Benchmark for CePt4Ge12 (Im-3)

Band gap
- calculated, r2SCAN meta-GGA: 0.00 eV
- lab: 0 eV (filled skutterudite, a metal, no gap)